Calculated properties

According to MS2, NiSc (Pm-3m) (+3% biaxial strain in the (001) plane, other dimensions held) has a mean Fermi velocity of 5.971 10⁵ m/s.
At the r2SCAN level, ZrTaSiGe (Pmm2) shows a density of states within about 0.2 eV of the Fermi level of 0.393 states/eV per atom.
According to B3LYP, Sb2O5 (P2_1/c) has a calculated band gap of 2.09 eV. Measurements on Sb2O5 (phase not stated) find a band gap of 3.0 eV (anodic passive film on the metal).
At the r2SCAN+rVV10 level, ZnSiSb2 (R3m) shows a density of states within about 0.2 eV of the Fermi level of 0.171 states/eV per atom and a mean Fermi velocity of 4.962 10⁵ m/s.
According to revPBE+D3(BJ), ordered In0.5Ga0.5S0.5Te0.5 (Pmn2_1) (uniaxially strained by -3% along [100]) (remark: doubtful) has a mean electron effective mass of 0.30 electron masses.
According to PBE, Mg2CdHg3O6 (P3m1) (remark: doubtful) has a density of states within about 0.4 eV of the Fermi level of 0.069 states/eV per atom.
At the LDA level, cristobalite-like GeSe2 (I-42d) shows a mean electron effective mass of 0.55 electron masses.
According to r2SCAN+D3(BJ), CdI2-type HfSe2 (pressurized to 1 GPa) has a volume of 24.5 Å³ per atom.